| compound | functional | remark | F–Si bond length in the adsorbate [Å] | Si–H bond length in the adsorbate [Å] |
|---|---|---|---|---|
| adsorbed SiHF3 on Rh(100) | rev-vdW-DF2 | some starts fell apart, so it may be short-lived | 1.59 | 1.47 |